Calculated properties

GdN [Fm-3m], (110) surface, 7.0 Å film; PET-OMat-S (machine-learned potential); E_surf 1.48 J/m2
orthorhombic NbMo5 (010) surface [Cmmm], slab thickness = 4.5 Å; DFT-PBE (remark: doubtful: it includes the strain energy of another functional's geometry); E_surf 2.61 J/m2
bcc tantalum (001) surface, slab thickness = 6.6 Å; AM05 (remark: doubtful: it includes the strain energy of another functional's geometry); E_surf 3.03 J/m2 [expt.: Ta (bcc, Im-3m): mean surface energy = 2.8 J/m²]
trigonal Mg2PCl (11-20) surface [P3m1], slab thickness = 11.9 Å; RPBE (remark: doubtful: it includes the strain energy of another functional's geometry); E_surf 0.47 J/m2
CuAu-type MgIn (110) surface, slab thickness = 18.3 Å; DFT (LDA) (remark: doubtful: it includes the strain energy of another functional's geometry); E_surf 0.70 J/m2
hcp Zn [P63/mmc], (0001) surface, 16.8 Å film; DFT-PBE (remark: doubtful: it includes the strain energy of another functional's geometry); E_surf 0.35 J/m2 [expt.: surface energy = 0.575 J/m² (hcp, single crystal, (0001) face, cleavage)]
NaBi [P4/mmm], (110) surface, 14.4 Å film; DFT-PBE (remark: doubtful: it includes the strain energy of another functional's geometry); E_surf 0.28 J/m2
hexagonal NiFe (11-20) surface [P-6m2], slab thickness = 3.7 Å; PET-OMat-S (machine-learned potential); E_surf 2.36 J/m2
cubic MgSc2Al (110) surface [Fm-3m], slab thickness = 9.7 Å; DFT-PBE (remark: doubtful: it includes the strain energy of another functional's geometry); E_surf 1.25 J/m2
AlBNP [P3m1], (11-20) surface, 11.1 Å film; PET-OMAD-S (machine-learned potential); E_surf 1.44 J/m2
orthorhombic CoNiSi2 (110) surface [Pmm2], slab thickness = 6.6 Å; DFT-PBE; E_surf 1.25 J/m2
tetragonal TiMoN (110) surface [I4_1md], slab thickness = 7.4 Å; PET-OMat-S (machine-learned potential); E_surf 2.43 J/m2
rock salt niobium carbide (001) surface [Fm-3m], slab thickness = 11.2 Å; DFT-PBEsol (remark: doubtful: it includes the strain energy of another functional's geometry); E_surf 1.73 J/m2 [expt.: NbC (Fm-3m): mean surface energy = 2.35 J/m²]
orthorhombic calcium zirconate (100) surface [Pnma], slab thickness = 8.7 Å; rigid-ion Morse (force field); E_surf 2.06 J/m2
tetragonal cupric oxide (101) surface [P4_2/mmc], slab thickness = 10.1 Å; BLYP (remark: doubtful: it includes the strain energy of another functional's geometry); E_surf 0.34 J/m2
orthorhombic ordered InBr0.5I0.5 (010) surface [Amm2], slab thickness = 7.0 Å; DFT-PBEsol; E_surf 0.20 J/m2